{"formula": "amorphous InGaZnO4 quenched at 3 K/ps", "case": "O atom (bonded to 1 Ga and 2 Zn; 2.99 Å from the defect) at an O vacancy (charge 0; the missing O was bonded to 1 Ga and 3 Zn; nearest metals Ga at 1.6 Å, Zn at 1.8 Å, Zn at 1.8 Å, Zn at 3.1 Å and Ga at 3.4 Å)", "xc": "r2SCAN", "remark": "not checked against measurements; a learned potential made the glass; with the core hole its sign may differ", "O 1s binding energy shift in the initial-state approximation, relative to the O mean in the pristine film [eV]": 0.10, "O 1s binding energy shift in the initial-state approximation, relative to the same atom without the defect [eV]": 0.22}